DFT results

At the CCSD(T)//ωB97X-D3(BJ) level, the reaction InI$_2$(g) + e⁻ → InI(g) + I⁻(g) (remark: not checked against measurements) shows an E$_{th}$ (thermochemical, 0 K) of -2.04 eV.
According to RPBE//rev-vdW-DF2, the reaction TaBr5(g) + 7/3 [AlCl3]2(g) + 7 H2(g) → Al3Ta(s) + 5/3 AlBr3(g) + 14 HCl(g) (remark: this method missed its lab check, putting depositions too far uphill) has an electronic contribution to the reaction energy of 13.24 eV, a thermodynamic driving force as ΔG of reaction at 200 °C, each gas at 1 bar of 9.34 eV, a thermodynamic driving force as ΔG of reaction at 300 °C, each gas at 1 bar of 8.55 eV and a thermodynamic driving force as ΔG of reaction at 400 °C, each gas at 1 bar of 7.77 eV.
At the r2SCAN+rVV10 level, the band of the symmetric C-H stretch of CH2 bonded to C and N (the lower in wavenumber of 2 such; one mode per cell) at the reacting site after the step Hf(NEtMe)4 → Hf(NEtMe)3* + NEtMe* on clean (100) face of silicon with p(2×2)-ordered buckled dimers (in-plane cell area of 1.2 nm²) (remark: not checked against measurements; this method's intensities are noisy on Si and Ge, and weak ones by twofold or more; the product may have lower forms) shows an infrared band strength per cell for out-of-plane polarisation of 13 km/mol.
At the r2SCAN meta-GGA level, HfO$_2$:(Ta,N) in the polar Pca2₁ phase, 12.5% cation-site Ta and 6.25% anion-site N (σ = 0, single SQS configuration, Hf$_{28}$Ta$_4$O$_{60}$N$_4$) (remark: not checked against measurements) shows an ε$_∞$ (mean) of 5.05.
According to rev-vdW-DF2//r2SCAN+rVV10, the etch step (*O)3Si(NH2) + H2O(g) → (*O)2Si(NH2)(OH) + *OH (H2O breaking the Si-O back bond) on (101) surface of α-cristobalite SiO$_2$ with a single-silanol density of 4.9 nm⁻² (simulation cell of 1.63 nm²) (remark: r2SCAN+rVV10 missed its lab check on barriers) has an E$_{act}$ (adsorbed reactants → TS) of 1.53 eV, a TS energy relative to isolated reactants of 1.00 eV and a reverse barrier of 0.39 eV.
At the ωB97X-D3(BJ) level, gaseous GeMe2(NMe2) (name: (dimethylamido)dimethylgermanium) shows a germanium–carbon distance (centre to ligand) of 1.968 Å, an interatomic distance d(Ge-N) of 1.850 Å, a bond angle ∠(C–Ge–C) of 109 deg and a θ_C-Ge-N of 106 deg.
At the r2SCAN-D4//ωB97X-D3(BJ) level, the product complex of the gas-phase oxygen transfer Rh(acac) + N2O → RhO(acac) + N2 (triplet; acac: acetylacetonate) (remark: not checked against measurements; a ground state's spin is unsure) shows an enthalpy at 298 K with respect to the infinitely separated reactants of -326.4 kJ mol⁻¹.
According to PBEsol (partly with r2SCAN force constants) + T-matrix and Boltzmann transport, the Zn vacancy in rhombohedral ZnInGaO$_4$ (IGZO) (R3m, No. 160) (ordered structure, charge state -2, phonon-carrier scattering neglected, defect concentration 1×10²⁰ cm⁻³, directionally averaged) (remark: the same calculation in r2SCAN missed its lab check on dopants that give free carriers; the defect's scattering is probably a little low; the real, disordered material conducts heat much less well; a lower structure may have been missed; this charge state may not be the stable one) has a lattice thermal conductivity (LTC) at T = 200 K of 26.9 W m⁻¹ K⁻¹, a lattice thermal conductivity (LTC) at T = 400 K of 13.0 W m⁻¹ K⁻¹ and a lattice thermal conductivity (LTC) at T = 600 K of 8.61 W m⁻¹ K⁻¹.